Computed values

trigonal Ca2(CN2)F2 (No. 164)
functional: a learned potential, harmonic, on a structure that the potential relaxed and DFT didn't
lowest zone-center optical phonon frequency (MLIP, imaginary shown as negative): 106 cm⁻¹
highest zone-centre mode wavenumber from an ML force field neglecting LO/TO splitting: 2144 cm⁻¹
MLIP-predicted frequency of the softest cell-doubling mode (negative for an unstable mode): 24 cm⁻¹
frequency of the most unstable phonon mode with a machine-learned interatomic potential (negative, or 0 if all modes are stable): 0 cm⁻¹
phonon ω_max (MLIP): 2216 cm⁻¹
mean phonon frequency ⟨ω⟩ (MLIP): 430 cm⁻¹

Ag5Al6 (C2/m)
functional: r2SCAN
magnetic moment: 0.00 μ_B/atom

tetragonal MgAl2Te4 (No. 82)
functional: r2SCAN
elastic shear modulus: 17 GPa
tensile modulus: 42 GPa

SnGe4O9 (C2)
functional: r2SCAN
average volume per atom: 12.8 Å3/atom

hexagonal MnTa4S8 (No. 194)
functional: r2SCAN+rVV10
E_form: -1.28 eV/atom

orthorhombic BaFeN2 (No. 64)
functional: r2SCAN
elastic shear modulus: 25 GPa
tensile modulus: 68 GPa

monoclinic Zn3Se2S (No. 9)
functional: r2SCAN+rVV10
crystal density: 5.00 g/cm^3
energy above the convex hull of competing phases: 5 meV atom⁻¹
atomisation energy per atom: 3.13 eV/atom

cubic CsNbN2 (No. 227)
functional: r2SCAN
elastic shear modulus: 34 GPa
tensile modulus: 91 GPa

tetragonal ordered Mg0.5Zn0.5S (No. 115)
functional: AMSET without the carriers' screening of phonons (r2SCAN's bands fitted to HSE06's, with spin-orbit coupling)
electron mobility at 900 K (AMSET): 32 cm2/V·s
peak n-type thermoelectric power factor S²σ at 900 K from AMSET: 3.9 μW/(cm K²)
AMSET thermopower at n = 10¹⁹ cm⁻³ and T = 900 K: -256 μV K⁻¹
peak dimensionless figure of merit for electron carriers at 900 K with an assumed phonon thermal conductivity κph: 0.27
AMSET electron mobility along the second-best axis at 900 K: 32 cm2/V·s
intrinsic electron–polar-phonon scattering rate at 900 K: 198.8 per ps

CsSn6Te8 (P-3)
functional: r2SCAN+rVV10
current spin polarization (I_maj − I_min)/(I_maj + I_min): 0.00 %
root mean square Fermi velocity: 3.56 10⁵ m/s
smallest principal value of the plasma frequency tensor: 1.29 eV
ρλ product: 62.5 10⁻¹⁶ Ω m²
ρλ figure of merit along the optimum axis: 33.3 10⁻¹⁶ Ω m²
worst-axis ρλ product: 111.4 10⁻¹⁶ Ω m²

cubic tin dioxide (No. 205)
functional: HSE06, with r2SCAN's spin-orbit correction
computed energy gap of the photodiode's absorbing layer: 2.57 eV

Pr2Zr2O7 (Fd-3m)
functional: r2SCANh
remark: 4f levels left out
computed direct gap Eg^dir: 5.17 eV

cubic UNi4Al (No. 216)
functional: LDA
crystal density: 10.89 g/cm^3
DOS(EF): 1.06 per eV per atom

monoclinic Ga2Te3 (gallium(III) telluride) (No. 9), (010) facet
functional: r2SCAN
E_vac − E_VBM: 5.11 eV

orthorhombic HgCd2Te3 (No. 36)
functional: r2SCAN+rVV10
elastic shear modulus: 13 GPa
tensile modulus: 35 GPa

monoclinic InNb3O9 (010) surface (No. 4)
functional: r2SCAN+rVV10
remark: may be polar
specific surface energy: 1.18 J/m^2